crystal, case, functional, remark, ¹¹B isotropic HFCC [MHz], ¹¹B anisotropic hyperfine constant b (A∥ = a + 2b) [MHz]
cubic BN, "point defect V_{N}, charge 0, spin 1/2, about D2d symmetry, nucleus: B with 4 N at 1.56 Å, 2.52 Å from the atom with the most spin, mean of 8 alike", r2SCAN on HSE06 geometries, in a test radical the isotropic part was over 25% off the all-electron value, 8.48, 1.02